Simulation summary

- the gas-phase reaction GaEt3(CO) → GaEt3 + CO: PBE0-D3(BJ) d(Ga-C) to the leaving ligand in the reactant 2.381 Å, summed Wiberg-Mayer bond order to the departing ligand 0.40, inverse compliance constant of the breaking bond 11 N/m, atoms-in-molecules (AIM) charge on the leaving ligand in the reactant 0.02 e, vertical bond dissociation energy, electronic energy only 32 kJ mol⁻¹